Computed values

r2SCAN run on Ta2Ir2AlSb (I-42d, No. 122) finished: shear modulus of elasticity = 87.5 GPa, modulus of elasticity = 229 GPa, Poisson's ratio = 0.31, calculated density = 13.1 g/cm³, bulk modulus −V(∂P/∂V) = 199 GPa, universal anisotropy index A^U = 0.09
r2SCAN+rVV10 run on Ti5S8 (Pm) finished: shear modulus of elasticity = 30.7 GPa, modulus of elasticity = 77.5 GPa, Poisson's ratio = 0.26, calculated density = 3.51 g/cm³, bulk modulus −V(∂P/∂V) = 49.8 GPa, universal anisotropy index A^U = 3.4
r2SCAN run on Ca2Ir4ZnGa3 (P-4m2, No. 115) finished: shear modulus of elasticity = 31.6 GPa, modulus of elasticity = 87.6 GPa, Poisson's ratio = 0.39, calculated density = 10.3 g/cm³, bulk modulus −V(∂P/∂V) = 127 GPa, universal anisotropy index A^U = 0.93
r2SCAN run on MgCdZn2S4 (I-42m) finished: shear modulus of elasticity = 25.4 GPa, modulus of elasticity = 67.8 GPa, Poisson's ratio = 0.33, calculated density = 3.79 g/cm³, bulk modulus −V(∂P/∂V) = 68.3 GPa, universal anisotropy index A^U = 0.98
r2SCAN+rVV10 run on WMo3Se4S4 (P3m1) finished: shear modulus of elasticity = 38.4 GPa, modulus of elasticity = 93.3 GPa, Poisson's ratio = 0.22, calculated density = 6.56 g/cm³, bulk modulus −V(∂P/∂V) = 40.0 GPa, universal anisotropy index A^U = 4.8
r2SCAN run on Mg5TiAu6 (Immm, No. 71) finished: shear modulus of elasticity = 37.8 GPa, modulus of elasticity = 100 GPa, Poisson's ratio = 0.33, calculated density = 10.7 g/cm³, bulk modulus −V(∂P/∂V) = 96.7 GPa, universal anisotropy index A^U = 1.3
r2SCAN run on YAu2(SO4)4 (C2/m, No. 12) finished: shear modulus of elasticity = 27.3 GPa, modulus of elasticity = 68.1 GPa, Poisson's ratio = 0.25, calculated density = 4.51 g/cm³, bulk modulus −V(∂P/∂V) = 37.5 GPa, universal anisotropy index A^U = 1.6
r2SCAN run on orthorhombic TiNiSi (Pnma) finished: shear modulus of elasticity = 115 GPa, modulus of elasticity = 286 GPa, Poisson's ratio = 0.24, calculated density = 5.75 g/cm³, bulk modulus −V(∂P/∂V) = 186 GPa, universal anisotropy index A^U = 0.19